{"compound": "Si_2O≡Si dangling bond near the Si(001)/Al₂O₃ interface", "system": "0.6 Å into the Si from interface 1, the upper (001) face of Si against Al2O3, total charge 0, reaction: Si• + H2O → Si-OH + H", "method": "HISS", "remark": "one path at one site in one model; the released atom ends up bonded, not free; an end point may not be fully relaxed; more than one step, with one saddle converged; not checked against measurements", "reverse barrier [eV]": 0.95}
{"compound": "a-SiO₂ with an OH site density of 4.1 sites/nm²", "system": "reaction [C5H15N2Si]* + Ru(tmm)(CO)3 → [C5H15N2Si]Ru(tmm)(CO)2* + CO (Ru(tmm)(CO)3 = tricarbonyl(trimethylenemethane)ruthenium) at a full inhibitor layer of tris(dimethylamino)(methyl)silane (bound by SiMe(NMe2)3 + H* → SiC5H15N2* + C2H7N; 1.4 per nm²), less one molecule per cell,, supercell area of 1.45 nm²", "method": "HSE06-D3(BJ)//r²SCAN+rVV10", "remark": "not checked against measurements; one patch of a glass that a learned potential made; the slab has a lower form", "ΔE_rxn (separated reactants → adsorbed products) [eV]": 0.75, "ΔE, separated reactants → separated products [eV]": 1.04}
{"compound": "vapor-phase conversion of Rh(CH₂CHCH₂)₃ and SiCl₄ into Rh(CH₂CHCH₂)₂Cl and SiCl₃CH₂CHCH₂ by exchange of ligands", "method": "transition-state theory with Eckart tunneling on r²SCAN-D4//ωB97X-D3(BJ)", "remark": "not checked against measurements; part of the path wasn't followed, so the barrier may be higher", "log10(k∞/cm³ molecule⁻¹ s⁻¹) at 100 °C": -30.4, "log10(k∞/cm³ molecule⁻¹ s⁻¹) at 200 °C": -27.3, "log10(k∞/cm³ molecule⁻¹ s⁻¹) at 300 °C": -25.2, "log10(k∞/cm³ molecule⁻¹ s⁻¹) at 400 °C": -23.7}
{"compound": "HfO₂ in the tetragonal P42/nmc structure with Ni replacing 9.38% of the cations, charge-balanced by vacancies on 4.69% of the O sites", "system": "fully relaxed, single Hf₂₉Ni₃O₆₁ SQS", "method": "r²SCAN+rVV10", "remark": "not checked against measurements; the tetragonal cell is distorted, and is tetragonal only on average", "arithmetic mean of the Voigt and Reuss bulk moduli [GPa]": 224, "arithmetic mean of the Voigt and Reuss shear moduli [GPa]": 100}